Simulation summary

r2SCAN molecular dynamics gives one impact of a neutral 30 eV Ar atom on (0001) plane of graphite (incident along the normal, aimed at a point 0.1 Å from the highest C atom, on a line that passes 0.10 Å from C at the top and 1.36 Å from C at the top, slab at 0 K, depths below the host's highest atom, negative above it) (remark: one trajectory, not a mean) a projectile depth at 1.1 fs of -3.42 Å, a projectile depth at 6.5 fs of -2.77 Å, a projectile depth at 12 fs of -2.12 Å, a projectile depth at 17.9 fs of -1.48 Å, a projectile depth at 22.5 fs of -1.11 Å and a projectile depth at 29.4 fs of -0.79 Å.
r2SCAN molecular dynamics predicts that one impact of a neutral 25 eV Ar atom on p(2×2)-reconstructed Si(100) (initially bare, buckled dimers) after an uptake of 13.5 F atoms nm⁻² (incident along the normal, on a line that passes 1.99 Å from F 0.9 Å above the top and 1.23 Å from F 0.2 Å below the top, slab at 0 K, depths below the host's highest atom, negative above it) (remark: one trajectory, not a mean) has a projectile depth at 32.7 fs of -0.33 Å, a projectile depth at 40.5 fs of 0.24 Å, a projectile depth at 89.6 fs of 1.30 Å, a projectile depth at 161.6 fs of -0.33 Å, a projectile depth at 215.6 fs of -1.92 Å and a projectile depth at 269.6 fs of -3.56 Å.
r2SCAN molecular dynamics predicts that one impact of a neutral 15 eV Ar atom on rearranged form of amorphous SiO2 with F (incident along the normal, aimed at a point 0.1 Å from the highest Si atom, on a line that passes 0.89 Å from F 0.8 Å above the top and 0.10 Å from Si 0.4 Å below the top, slab at 0 K, depths below the host's highest atom, negative above it) (remark: one trajectory, not a mean; a learned potential made the glass) has a projectile depth at 89.9 fs of -1.56 Å and a projectile depth at 110.9 fs of -1.92 Å.
r2SCAN molecular dynamics predicts that one impact of a neutral 15 eV He atom on bare W(100) (incident along the normal, on a line that passes 1.45 Å from W at the top and 1.35 Å from W 1.5 Å below the top, slab at 0 K, depths below the host's highest atom, negative above it) (remark: one trajectory, not a mean) has a projectile depth at 0.5 fs of -3.17 Å, a projectile depth at 2.9 fs of -2.52 Å, a projectile depth at 5.3 fs of -1.87 Å, a projectile depth at 7.8 fs of -1.22 Å, a projectile depth at 10.4 fs of -0.58 Å and a projectile depth at 13.2 fs of 0.06 Å.
r2SCAN molecular dynamics predicts that one impact of a neutral 50 eV Ar atom on monoclinic HfO₂(1̄11) after fluorination to a coverage of 18.3 F/nm² (incident along the normal, aimed at a point 0.1 Å from the middle of the widest gap between the top atoms, on a line that passes 1.73 Å from F 1.0 Å above the top and 1.85 Å from F 0.3 Å above the top, slab at 0 K, depths below the host's highest atom, negative above it) (remark: one trajectory, not a mean) has a projectile depth at 25.2 fs of -0.78 Å, a projectile depth at 31.8 fs of -1.12 Å, a projectile depth at 38.7 fs of -1.58 Å, a projectile depth at 46.1 fs of -2.13 Å, a projectile depth at 61.5 fs of -3.32 Å and a projectile depth at 69.3 fs of -3.93 Å.
r2SCAN molecular dynamics predicts that one impact of a neutral 4 eV Xe atom on bare Pt(111) (incident at 45° from the normal, on a line that passes 0.88 Å from Pt at the top and 1.29 Å from Pt at the top, slab at 0 K, depths below the host's highest atom, negative above it) (remark: one trajectory, not a mean) has a projectile depth at 149.2 fs of -1.99 Å, a projectile depth at 179.2 fs of -2.10 Å, a projectile depth at 215.2 fs of -2.49 Å, a projectile depth at 251.2 fs of -2.95 Å, a projectile depth at 323.2 fs of -3.89 Å and a projectile depth at 359.2 fs of -4.35 Å.
r2SCAN molecular dynamics gives one impact of a neutral 15 eV Ar atom on two-dimensional MoS₂ monolayer (incident along the normal, aimed at a point 0.1 Å from the highest Mo atom, on a line that passes 1.77 Å from S at the top and 1.80 Å from S at the top, slab at 0 K, depths below the host's highest atom, negative above it) (remark: one trajectory, not a mean) a projectile depth at 75.4 fs of -1.20 Å, a projectile depth at 93.7 fs of -1.86 Å, a projectile depth at 109.1 fs of -2.52 Å and a projectile depth at 123.8 fs of -3.17 Å.